{"formula": "Ge3U (111)", "sg": "Pm-3m", "case": "9.6 Å film", "xc": "HSE", "remark": "doubtful: it includes the strain energy of another functional's geometry", "surface energy [J m⁻²]": 1.2}
{"formula": "Co6CuAg", "sg": "Pmm2", "xc": "LDA", "magnetization M [μ_B/atom]": 1.2}
{"formula": "AuPtTi (110)", "sg": "I4mm", "case": "4.7 Å film", "xc": "HSE", "workfunction [eV]": 4.5}
{"formula": "HgTl (110)", "sg": "Pm-3m", "case": "5.3 Å film", "xc": "HSE", "remark": "doubtful: it includes the strain energy of another functional's geometry", "surface energy [J m⁻²]": 0.3}
{"formula": "Mg2GeO4", "sg": "I41/amd", "xc": "mBJ", "computed largest energy gap near the Fermi level [eV]": 5.458, "computed highest occupied to lowest unoccupied eigenvalue gap [eV]": 5.458, "observed": "Mg2GeO4 (spinel, Fd-3m): optical gap = 5.1 eV (film, spectroscopic ellipsometry)"}
{"formula": "Al7Cu", "sg": "P1", "case": "neutral v_Al defect (next to 10 Al and 2 Cu), 32-atom cell", "xc": "TM", "D(E) averaged from about 0.4 eV below to about 0.4 eV above EF [states/eV per atom]": 0.361}
{"formula": "AsO12P2Y3", "sg": "C222", "xc": "GGA-PBEsol", "mean atomic volume [Å^3/atom]": 21}
{"formula": "GeTiV (001)", "sg": "I4/mmm", "case": "6.9 Å film", "xc": "r²SCAN", "computed band gap Eg [eV]": 0.0}
{"formula": "inverse Heusler CoFe2Ge", "case": "Mo_Ge defect, 12.5% Mo", "xc": "PBEsol+DMFT", "largest long-lived d-shell local moment in the paramagnetic state [Bohr magnetons]": 2.555, "maximum short-time (τ = 0) d-shell moment [Bohr magnetons]": 2.750}
{"formula": "Ge2Sb3ScTe8", "sg": "Cm", "xc": "SG4", "remark": "doubtful: it includes the strain energy of another functional's geometry", "E_form [eV atom⁻¹]": -0.1}
{"formula": "BaGaIrO6 (11-20)", "sg": "P312", "case": "10.4 Å film", "xc": "r²SCAN", "conduction band minimum below the vacuum level [eV]": 5.8}
{"formula": "HgS3Zn2", "sg": "Fdd2", "xc": "MACE-MPA-0+D3(BJ) (machine-learned potential)", "bulk modulus B0 [GPa]": 71}